Crystal & Symmetry & Theory & R2SCAN gap without the coupling [eV] \\
\hline
BeCsLaSe3 & Cmcm & r²SCAN & 2.72 \\
CsBiHgCl6 & P312 & r²SCAN & 3.41 \\
rubidium lead iodide & Pnma & r²SCAN & 2.80 \\
Br8MgSn3 & C222 & r²SCAN & 1.47 \\
Ba3BiN & Pm-3m & r²SCAN & 0.10 \\
zinc tellurite & Pbca & r²SCAN & 4.01 \\
C5H12CdCl3N & Cc & r²SCAN & 4.87 \\
anglesite (lead sulfate) & Pnma & r²SCAN & 4.69 \\
scheelite-type SrMoO4 & I41/a & r²SCAN & 4.16 \\
C10H12BrNO2 & P21 & r²SCAN & 3.87 \\
F6InSrTl & Imma & r²SCAN & 5.06 \\
Na2UZrN4 & P2/m & r²SCAN & 1.12 \\
I5In3Tl2 & C2/m & r²SCAN & 1.59 \\
AgCl8Ga2In & P-3 & r²SCAN & 3.67 \\
GaGeSbSe & P3m1 & r²SCAN & 0.51 \\
AgBr6Fr2Lu & Fm-3m & r²SCAN & 3.61 \\